compound; symmetry; case; method; remark; result
free-standing wz-ZnO(0001) (bulk space group P6_3mc, thickness of 7 cation layers); -; 2×2 cell, adsorbates: OH⁻ (positive face) and H⁺ (negative face), coverage 2 per 36 Å² on each face; r2SCAN+rVV10; not checked against measurements; "σ_surf along the 6.46 Å cell vector (tension-positive convention) 1.12 N/m; tension-positive surface stress at right angles to the cell's 6.46 Å side 1.16 N/m; absolute value of the shear surface stress τ_xy with x parallel to the 6.46 Å lattice vector 0.08 N/m"
adsorbate-free AlN(10-10); -; ordered monolayer of the phosphonic acid C4H11O3P (R-PO(OH)2 → RPO3H* + H*, R = butyl, H* on a surface anion); rev-vdW-DF2; "this kind of calculation missed its lab check; at one density or more, protons moved, so the layer isn't quite the equation's product; at one density or more, the molecules pull a cation off the surface, and may etch it"; surface density that minimises the energy per adsorbed molecule (2.59, 3.24 and 4.32 compared) 3.24 molecules/nm²
gaseous SiHCl3; -; name: trichlorosilane (TCS); binary-encounter-Bethe (BEB) theory on G0W0 levels//ωB97X-D3(BJ); not checked against measurements; "total electron-impact ionization cross section at 15 eV 1.29 Å²; total electron-impact ionization cross section at 20 eV 4.60 Å²; total electron-impact ionization cross section at 30 eV 9.05 Å²; total electron-impact ionization cross section at 50 eV 12.5 Å²; total electron-impact ionization cross section at 70 eV 13.0 Å²; total electron-impact ionization cross section at 100 eV 12.4 Å²"
Ru(C2H5)Cp(CO)2_ads → Ru(C2H4)Cp(CO)2_ads + H_ads on Ru(10-15) precovered with 8.9 nm⁻² CO; -; supercell area of 1.69 nm²; optB88-vdW//rev-vdW-DF2; the same calculation in rev-vdW-DF2 missed its lab check on clean surfaces' barriers; forward barrier E_a,fwd, referenced to the adsorbed reactant 1.20 eV
fluorinated monoclinic HfO2(001), with 7.6 bridging F per nm², after replacing 1.9 O per nm² by 2 F each; -; 1.05 nm² cell; r2SCAN+rVV10; "a rebuilt layer, which a real surface needn't reach; the starting surface has a lower form"; "VBM of the upper half of the slab vs. vacuum -8.81 eV; lowest unoccupied state in the upper half of the slab, referenced to the vacuum level -3.89 eV"
titanium disilicide (TiSi2); Cmcm, #63; C49, axes ordered a < c < b, [001] uniaxial tension, transverse and shear stresses relaxed; RPBE; "the same calculation in r2SCAN missed its lab check; in r2SCAN an instability sets in before the peak"; ideal tensile strength (first maximum of the true stress) 24.1 GPa
Cd-alloyed SrZrO3 perovskite with 1 Cd on the Sr sublattice per 8 formula units; -; stress-free cell, Pm, pseudocubic setting with a ≤ b ≤ c; DFT-LDA; "the same calculation in r2SCAN+rVV10 missed its lab check; the cell is polar, so this may be a frozen ferroelectric's response"; "soft phonon frequency for polarization along a 153 1/cm; soft-mode frequency ω_s in the b direction 216 1/cm; frequency of the c-polarised soft phonon 219 1/cm; proportion of the ionic dielectric response along a arising from the soft phonon 0.11; soft-mode share of the b-axis lattice permittivity 0.28; fraction of the c-axis ionic permittivity due to the soft mode 0.20"
Si-H bond of Si(SiH3)(OH)2-H, a cluster model of Si, cleaved in water by HF with H3O⁺; -; 3 additional explicit water molecules, 1 M preassociated etchant, associative pathway; ωB97M-V/SMD//B3LYP-D4; this method missed its lab check; "Gibbs free energy barrier at 25 °C (largest rise from the reactants or any preceding minimum) 67.5 kJ mol⁻¹; base-10 logarithm of the per-bond Eyring rate in s⁻¹ at 25 °C and a pre-associated etchant concentration of 1 mol L⁻¹ 1.0"
single Zn adatom at a close-packed step of fcc Co(100); -; -; transition-state theory on RPBE; the same calculation in r2SCAN+rVV10 missed its lab check on barriers; "terrace hopping rate per path at 25 °C 8.8e+07 s⁻¹; terrace hopping rate per path at 100 °C 7.3e+08 s⁻¹; terrace hopping rate per path at 250 °C 8.1e+09 s⁻¹; terrace hopping rate per path at 400 °C 3.1e+10 s⁻¹"
pristine (111) facet of Pt; -; ordered monolayer of the phosphonic acid C11H25O3P (R-PO(OH)2 → RPO3H* + ½ H2, R = undecyl), molecular coverage 4.28 nm⁻², 2 per periodic cell; optB88-vdW on rev-vdW-DF2 geometries; not checked against measurements; ΔE_rxn per molecule (vs uncoated surface + gas, negative if favourable) -2.10 eV
bare Si(111), with adatoms and rest atoms (2×2); -; etch step CF4(g) → CF3 (on 1 Si) + F (on 1 Si), with the surface's Si-Si parted (CF4 breaking its C-F bond), 1.54 nm² cell; r2SCAN+rVV10; "not checked against measurements; a spin crossing wasn't calculated"; "activation barrier relative to the adsorbed state 1.54 eV; TS energy relative to separated reactants 1.32 eV; transition-state energy relative to the final state, E_TS − E_FS 3.46 eV; overall barrier (largest rise from any state to a later one) 1.54 eV"
dissociation step *SiFN(CH3)2 → *N(CH3)2 + *SiF on the (0001) facet of Ti5Si3 terminated by both Si and Ti; -; -; optB88-vdW//rev-vdW-DF2; "the same calculation in rev-vdW-DF2 missed its lab check; the program warned about an electronic state"; forward barrier E_a,fwd, referenced to the adsorbed reactant 1.33 eV
conversion of adsorbed CH3C(O)2CHC(CH2)O and adsorbed oxygen into adsorbed CH3C(O)2CHC(CH)O and adsorbed OH on Ir(100); -; -; r2SCAN+rVV10//rev-vdW-DF2; not checked against measurements; ΔE_rxn (species adsorbed separately) -0.05 eV
transition state 1 of aqueous Si-O bond cleavage in Si(OH)F2-OSi(OH)3, modelling SiO2, by OH⁻ as the attacking anion with N(CH3)4⁺ as the cation; -; "3 further explicit waters, etchant at 1 mol/L, its parts already together, associative path; at this point: Si-O forms"; B3LYP-D4/C-PCM; -; "Si–O distance to the leaving group 1.616 Å; imaginary-mode frequency ν_i (magnitude) 136 1/cm; forming Si–O bond distance 2.167 Å; forming bond–leaving group bond angle 86 deg"
InGaZnO4 with an amorphous structure; -; "Zn atom (bonded to 5 O; 2.29 Å from the defect) at an O vacancy holding one H (charge -1; as H on metal; the missing O was bonded to 1 In and 2 Ga; nearest metals Ga at 1.7 Å, Ga at 1.8 Å, In at 2.4 Å, Zn at 2.8 Å and Zn at 3.2 Å)"; HSE06 on r2SCAN geometries; "such values missed their lab check; a learned potential made the glass; metals trap two of the electrons, and in HSE06 such forms are almost never as stable as charge +1"; electric quadrupole interaction constant C_Q(⁶⁷Zn) -19.3 MHz
metathesis reaction WH2(O)Cl2 + AlH3 → WH3(O)Cl + AlH2Cl in the gas phase; -; -; CCSD(T)//ωB97X-D3(BJ); not checked against measurements; Δ_rH(298 K) -64.5 kJ mol⁻¹
α-cristobalite SiO2(101) with 4.9 single silanols per nm²; -; band of the Hf-O stretch of OH bonded to Hf (one mode per cell) at the reacting site before the step Hf-O-H* + Ti(OMe)4 → Hf-O-Ti(OMe)3* + MeOH (earlier: HfCl4 binds at O-H and loses Cl as HCl, then H2O replaces the grafted group's Cl with OH, releasing HCl (three times)), 1.6 nm² cell; rev-vdW-DF2; "not checked against measurements; less sure, as it couples to atoms that were held"; surface-normal component of the infrared intensity per cell 96 km/mol
A-lanthanum oxide; -; fluorine-hafnium pair (FO–HfLa), charge -1, spin 1/2, on the O site with 6 La at a mean 2.73 Å, about C1 symmetry, nucleus: O with 4 La at 2.32 to 2.39 Å, 2.37 Å from the atom with the most spin; r2SCAN on HSE06 geometries; the cell is far too small for this state; "nuclear quadrupole coupling constant of ¹⁷O 0.87 MHz; spin-up minus spin-down electron count in the atom's Voronoi cell 0.069 electrons"
rhenium interstitial in amorphous TaC; -; inserted into the largest voids, then relaxed, average over sites; r²SCAN; a learned potential made the glass; "atoms-in-molecules (AIM) charge on Re in its relaxed site 0.34 e; V_B(Re), relaxed site 16.2 Å3; on-site magnetic moment of rhenium in its relaxed configuration 0 μ_B; separation of the rhenium atom from its closest neighbor in the relaxed state 2.08 Å"
a Si vacancy with added 4 H near the interface of Si4O5N2 on Si(001); -; 1.0 Å into the Si from interface 1; TASK; "one site in one model; one charge is only metastable; the defect moves or rebonds away from this site; the same calculation in HSE06 missed its lab check"; E(+1/0) − E_V, with E_V of Si -1.57 eV
an O vacancy near the interface of orthorhombic HfO2(100) on amorphous Al2O3; -; 1.0 Å into the amorphous Al2O3 from interface 2, at a site bonded to 2 Al + 1 Hf; HSE; one site in one model; "net spin magnetic moment in charge state +2 0.00 μ_B; minimum aluminum–aluminum separation across the vacancy in the +2 charge state 3.36 Å"
cubic boron nitride; -; boron on the nitrogen site (BN), charge 0, spin 1, about Cs symmetry, nucleus: B with 4 B at 1.59 to 1.74 Å, part of the defect and with the most spin; HSE; "the ground state is unsure; in a test radical the isotropic part was over 25% off the all-electron value"; "A(¹¹B) principal value (smallest in magnitude) 8.47 MHz; middle ¹¹B hyperfine tensor eigenvalue (ordered by magnitude) 11.1 MHz; largest-magnitude principal value of A(¹¹B) -42.7 MHz; part of the ¹¹B hyperfine constant a_iso due to core-electron spin polarization -44.1 MHz"
Ru(dmbd)(CO)3 adsorbed on Al-terminated RuAl(100) precovered with 22.3 Ru per nm²; -; 1.61 nm² cell, dmbd: 2,3-dimethylbutadiene; rev-vdW-DF2; "an adsorbed state may be short-lived; it may split as it lands; the search may have missed a lower arrangement of the layer"; "net adsorbate charge (Bader partitioning of the electron density) -1.06 e; work function change upon adsorption, ΔΦ -0.17 eV; highest harmonic wavenumber of the adsorbate 3094 1/cm"
amorphous GeO2; -; reaction Ge-O + HCl → Ge-Cl + H-O of one molecule with one Ge-O bond, at one 1.75 Å bond picked for a low transition state, with the attacked Ge bonded to 4 O, and the leaving O to 2 Ge at an angle of 119° to the bond; PBE0-D3(BJ) on r2SCAN+rVV10 geometries; "not checked against measurements; a learned potential made the glass"; energy of the unreacted molecule adjacent to the bond vs. the isolated molecule and guest-free glass -0.44 eV
wurtzite CdSe (P6₃mc) containing 1.1×10²¹ cm⁻³ of Cl on the Se site (6.25% substitution); -; periodically repeated neutral impurity, at the pure host's r2SCAN+rVV10 lattice constants, SOC not included; r²SCAN; not checked against measurements; Fermi level relative to the conduction band minimum 1.416 eV
amorphous indium gallium zinc oxide with an atomic ratio of In:Ga:Zn = 2:3:1; -; "Ga atom (bonded to 5 O; 3.55 Å from the defect) at an O vacancy (charge 0; the missing O was bonded to 2 In, 1 Ga and 1 Zn; nearest metals In at 1.9 Å, Ga at 2.2 Å, Zn at 2.4 Å, In at 2.8 Å and Ga at 3.5 Å)"; LAK on r2SCAN geometries; "such values missed their lab check; a learned potential made the glass"; ⁷¹Ga QCC (C_Q) -23.9 MHz
luzonite AlGa3As4; P-43m, #215; chlorine on the arsenic site (ClAs), chemically ordered alloy, elemental reservoirs (Δμ_i = 0 for all species); HSE; not checked against measurements; "defect formation energy with E_F halfway between the VBM and CBM 0.93 eV; preferred defect charge q with the electron chemical potential at mid-gap 2 e; E_f(q = +2, E_F = E_VBM) -0.74 eV; E_f(q = 0, E_F = E_VBM) 1.62 eV"
substitutional W on the Ni site at the Σ5(310)[001] symmetric tilt grain boundary of CsCl-type NiAl; -; 1.29 solute atoms/nm²; RPBE; not checked against measurements; segregation energy relative to the equivalent site in bulk NiAl (negative if bound), most stable site -1.05 eV
Pca2₁ HfO2:N (3.12% anion-site substitution, 1.56% of O sites vacant for charge compensation); -; clamping: polar-phase (001) plane at 0% biaxial strain, orientation: lowest in energy for this phase, cell: Hf32O61N2; r2SCAN+rVV10; not checked against measurements; energy relative to the polar o-phase (Pca2_1) film 0.0 meV per formula unit
amorphous-phase La2Si2O7; -; reaction La-O + NH3 → La-NH2 + H-O of one molecule with one La-O bond, site: 2.43 Å La–O bond (typical), attacked La CN 8 (O), leaving O with 1 Si and 2 La neighbours at 108° and 157° to the bond, transition state; r2SCAN+rVV10; "a learned potential made the glass; other bonds change too; a higher saddle may lie on the way"; "magnitude of the imaginary frequency with all other glass atoms fixed 216 1/cm; internuclear distance r between the attacked lanthanum and the leaving oxygen 3.68 Å; La–N_mol distance at the attacked La 2.87 Å; distance of the transferred hydrogen atom from the molecule's nitrogen atom 1.42 Å; O···H distance (leaving atom to transferred atom) 1.12 Å"
O vacancy complexed with NH near the a-Al2O3/β-Ga2O3(-201) heterointerface; -; depth 1.1 Å in β-Ga2O3 (from interface 1); HSE; "one site in one model; the passivant doesn't stay bonded at the defect; this method missed its lab check"; a_iso (14N, atom with the most spin, q = +1) 31.0 MHz
reaction Rh(acac)(cod)* → Rh(CH3C(O)CHC(CH2)O)(cod)* + H* on Rh(211) precovered with 4.5 Si per nm²; -; 1.78 nm² cell, acac: acetylacetonate, cod: 1,5-cyclooctadiene; RPBE//rev-vdW-DF2; "the clean surface was searched harder than the layer; it binds differently on the clean surface"; change in apparent activation energy relative to the clean surface, both measured from the gas phase 0.14 eV